Simulation summary

fluorinated monoclinic HfO2(-111), with 18.3 F per nm², F atom (bonded to Hf of the surface) of intact adsorbed ClF3, coverage 0.76 per nm²
functional: r2SCAN+rVV10
remark: the surface is metastable, as it has a lower form; partly dissociated, with a bond stretched by over 18%; a bond of the surface opens
bond length F-Hf (to the surface): 2.10 Å
height above the adsorbate-free surface's top heavy atom: -0.1 Å

(001)-oriented polar orthorhombic ZrO$_2$ (space group Pca2_1) between short-circuited (111)-oriented rhodium electrodes, 8 cation layers thick, fcc Rh strained to match the film, abrupt interfaces, single domain, polarization referenced to cubic fluorite
functional: LDA on r2SCAN+rVV10 geometries
remark: the same calculation in HSE06 missed its lab check
hole barrier (interface that the polarization points toward): 1.55 eV

Nb$_2$N [P-31m], chromium diffusion via vacancies, on the Nb sublattice, in a pair with one Nb vacancy
functional: DFT-r2SCAN
remark: this method missed its lab check
activation energy of diffusion at a fixed vacancy concentration: 2.55 eV

unsupported (001) nanosheet comprising 6 cationic layers of orthorhombic Pca21-ZrO$_2$, P ∥ c, 3 H$_2$O(ads) per face and 1 H⁺ transferred (+ face → − face) per 27 Å² cell
functional: one-shot HSE06 on r2SCAN+rVV10 orbitals and geometries
remark: not checked against measurements; rough, as the bare film leaves this phase
energy change from the bare film (per cell, taking up H2O, negative if favorable): -5.467 eV

gas-phase dissociative ionization e⁻ + ScCl2(OtBu) → ScCl(OtBu)⁺ + Cl + 2 e⁻
functional: r2SCAN-D4//ωB97X-D3(BJ)
remark: not checked against measurements
thermochemical threshold energy at 0 K: 11.35 eV

H-terminated diamond(111), one H per top-layer C atom, etch step (*C)3CH + NF2(g) → (*C)3C• + NHF2(g) (NF2• taking H), supercell cross-section 0.88 nm²
functional: HSE06-D3(BJ)//r2SCAN+rVV10 with a CCSD(T) cluster correction
remark: not checked against measurements
reaction energy (from the separated reactants to the separated products): 1.17 eV
reaction energy (from the separated reactants to the adsorbed products, before desorption): 0.83 eV
desorption energy of the gaseous product: 0.33 eV

reaction NiCp(NO)* → Ni(NO)* + (Cp)* on Al-terminated NiAl(100)
functional: harmonic transition-state theory on rev-vdW-DF2
remark: this method missed its lab check on barriers; an adsorbate's ring lies on the surface, and has nearly left its metal; it probably has a faster way to split; no saddle, and the path may rise further
log10 of the forward rate constant in s⁻¹ (200 °C): 9.8
log10 of the forward rate constant in s⁻¹ (300 °C): 10.3
log10 of the forward rate constant in s⁻¹ (400 °C): 10.7

cyclo[C(CHCH$_3$)CHCHCHCH]_ads → cyclo[C(CCH$_3$)CHCHCHCH]_ads + H_ads at the Co/Si-terminated CoSi$_2$(110) surface
functional: RPBE//rev-vdW-DF2
activation barrier from the adsorbed reactant: 1.15 eV
energy of the transition state relative to the gas-phase reactant: 0.61 eV